Calculated properties

PET-OMAD-S (machine-learned potential) gives In2PAs (space group C2/m) a modulus of rigidity (Hill average) of 23.19 GPa, an E_Hill of 60.69 GPa, a νH of 0.309, an empirically estimated Vickers hardness of 3.501 GPa, a polycrystalline longitudinal sound velocity of 4.029 km/s and a polycrystalline transverse sound velocity of 2.120 km/s.
PET-OMat-S (machine-learned potential) predicts that In5P3Sb2 (space group I-4m2) has a modulus of rigidity (Hill average) of 24.03 GPa, an E_Hill of 61.65 GPa, a C11 of 83.67 GPa, a C12 of 21.49 GPa, a C13 of 37.26 GPa and a C33 of 66.59 GPa.
PET-OMAD-S (machine-learned potential) gives Cu2HgSnSe3Te (space group Cm) a modulus of rigidity (Hill average) of 18.50 GPa, an E_Hill of 50.05 GPa, a νH of 0.352, a polycrystalline longitudinal sound velocity of 3.501 km/s, a polycrystalline transverse sound velocity of 1.671 km/s and a Debye characteristic temperature from elastic data of 190.3 K.
PET-OMat-S (machine-learned potential) gives GeTi2SiSb2 (space group P-4m2) a modulus of rigidity (Hill average) of 77.63 GPa, an E_Hill of 186.8 GPa, a C11 of 167.7 GPa, a C12 of 75.08 GPa, a C13 of 59.62 GPa and a C33 of 222.4 GPa.
PET-MAD-S 1.6 (machine-learned potential) gives In2B2P3Sb (space group R3m) a modulus of rigidity (Hill average) of 42.47 GPa, an E_Hill of 108.7 GPa, a C11 of 136.2 GPa, a C12 of 48.74 GPa, a C13 of 44.26 GPa and a C33 of 204.8 GPa.
PET-OMAD-S (machine-learned potential) gives La3AlO (space group Pm-3m) a modulus of rigidity (Hill average) of 24.11 GPa, an E_Hill of 64.11 GPa, a C11 of 117.9 GPa, a C12 of 35.01 GPa, a C44 of 16.50 GPa and a Γ-point frequency of the computational cell's topmost phonon branch of 344.2 cm-1.
SevenNet-0 (machine-learned potential) predicts that Pt2AuZn (space group Pmm2) has a modulus of rigidity (Hill average) of 17.93 GPa, an E_Hill of 51.95 GPa, a νH of 0.449, a polycrystalline longitudinal sound velocity of 3.356 km/s, a polycrystalline transverse sound velocity of 1.021 km/s and a Debye characteristic temperature from elastic data of 138.2 K.
GGA-PBEsol gives BaPdO3 (space group R-3) a modulus of rigidity (Hill average) of 23.23 GPa, an E_Hill of 64.85 GPa, a C11 of 151.0 GPa, a C12 of 117.8 GPa and a C13 of 76.03 GPa.
MACE-MPA-0 (machine-learned potential) predicts that MoPdGe (space group P-62m) (remark: doubtful: it relaxed to a cell whose proportions differ from the given one's by over 8%) has a modulus of rigidity (Hill average) of 65.07 GPa, an E_Hill of 176.2 GPa, a C11 of 290.3 GPa, a C12 of 152.6 GPa, a C13 of 183.1 GPa and a C33 of 207.8 GPa.
MACE-MPA-0+D3(BJ) (machine-learned potential) predicts that LiMgInO3 (space group Imm2) has a modulus of rigidity (Hill average) of 78.72 GPa, an E_Hill of 197.0 GPa, a νH of 0.252, a polycrystalline longitudinal sound velocity of 6.751 km/s, a polycrystalline transverse sound velocity of 3.890 km/s and a Debye characteristic temperature from elastic data of 590.6 K.
SevenNet-0 (machine-learned potential) gives Ba2La2O2SeS2 (space group C2/m) a modulus of rigidity (Hill average) of 18.77 GPa, an E_Hill of 47.84 GPa, a Γ-point frequency of the computational cell's topmost phonon branch of 509.4 cm-1, a mixing enthalpy with respect to C2/m Ba2La2O2S3 and C2/m Ba2La2O2Se3 of 14.76 meV/atom, a νH of 0.274 and a polycrystalline longitudinal sound velocity of 3.521 km/s.
MACE-MPA-0 (machine-learned potential) predicts that Mn2Fe4Al3Sn3 (space group Imm2) has a modulus of rigidity (Hill average) of 44.77 GPa, an E_Hill of 116.1 GPa, a Γ-point frequency of the computational cell's topmost phonon branch of 273.4 cm-1, a mixing enthalpy with respect to Cmmm MnFe2Sn3 and Cmmm MnFe2Al3 of 33.92 meV/atom, a νH of 0.296 and a polycrystalline longitudinal sound velocity of 4.945 km/s.
SevenNet-l3i5+D3(BJ) (machine-learned potential) gives MgY2SiO6 (space group R-3) a modulus of rigidity (Hill average) of 53.13 GPa, an E_Hill of 144.4 GPa, a C11 of 298.6 GPa, a C12 of 145.9 GPa, a C13 of 85.93 GPa and a C33 of 304.6 GPa.
PET-OMAD-S (machine-learned potential) predicts that Ca5MgTe6 (space group P31m) (remark: doubtful) has a modulus of rigidity (Hill average) of 10.27 GPa, an E_Hill of 27.75 GPa, a Γ-point frequency of the computational cell's topmost phonon branch of 218.4 cm-1 and a νH of 0.351.
MACE-MPA-0 (machine-learned potential) gives HfTi2Ag2NiAl3 (space group Amm2) a modulus of rigidity (Hill average) of 47.51 GPa, an E_Hill of 125.0 GPa, a νH of 0.315, a polycrystalline longitudinal sound velocity of 4.987 km/s, a polycrystalline transverse sound velocity of 2.591 km/s and a Debye characteristic temperature from elastic data of 339.7 K.
r2SCAN meta-GGA gives copper aluminum selenide (space group P4_2/m) a modulus of rigidity (Hill average) of 6.94 GPa, an E_Hill of 17.74 GPa, a C11 of 19.66 GPa, a C12 of 8.21 GPa and a C13 of 4.66 GPa.